formula	space group	case	functional	remark	magnetization M [μB per atom]	measured
monoclinic MoTeS4	P2/m	under biaxial strain of +1% in the (100) plane	HSE06	-	0.33	-
monoclinic Zr2VN3	C2/m	-	LDA+SOC	-	0.05	-
WVS3Se	P3m1	-	r2SCAN+D3(BJ)	-	0.15	-
cubic BaSrCrTaO6	F-43m	pressurized to 4 GPa	HSE06	not the ground state	0.30	-
Cu2Sb-type MnAlGe	P4/nmm	+2% biaxial strain in the (110) plane, other dimensions held	r2SCAN	-	0.83	unstrained MnAlGe (Cu2Sb type, P4/nmm): saturation moment per atom 0.567 μB (spontaneous moment)
cubic K2HfRuO6	Fm-3m	-	TPSS	-	0.12	-
orthorhombic gadolinium scandate	-	-	HSE06	-	1.40	-
half-Heusler CoNbSb	-	constrained to the CoZnSb lattice	HSE06	doubtful: the cells may be in different spin or electronic states, so their differences needn't come from the stated change	0.33	-